Computed values

transition-state theory on optB88-vdW//r2SCAN+rVV10 (no better than guessing on published processes) gives the initial uptake of (cyclopentadienyl)tris(dimethylamido)hafnium after the inhibitor butanethiol (100 Pa; a layer with a one-molecule gap in each cell wherever it stays) on clean (111) surface of copper in comparison with amorphous HfO<sub>2</sub> bearing 6.7 OH per square nanometer (precursor gas at 10 Pa) (remark: r2SCAN+rVV10 missed its lab check on sticking probabilities; first steps on ideal surfaces, not a film's selectivity; one patch of a glass that a learned potential made; this approach missed its lab check on selectivity; uptake on Cu(111) is rough; uptake on HfO2 is rough) a log10 of the ratio of the uptake rate on Cu(111) to that on HfO<sub>2</sub> at 150 °C of -23.4 and a log10 of the ratio of the uptake rate on Cu(111) to that on HfO<sub>2</sub> at 250 °C of -19.6.